{"formula": "KNdS2(10-14) [R-3m]/PtGeSe(010) [Pca21] heterojunction", "xc": "r²SCAN+rVV10 with HSE06 band edges", "remark": "4f levels left out", "VBO (KNdS2 − PtGeSe) [eV]": -0.84, "CBO (KNdS2 − PtGeSe) [eV]": 1.34}
{"formula": "PtSb/BAs(001) interface", "xc": "r²SCAN with HSE06 band edges", "remark": "this method failed its lab check", "n-type SBH [eV]": 1.34, "p-type SBH [eV]": 0.42}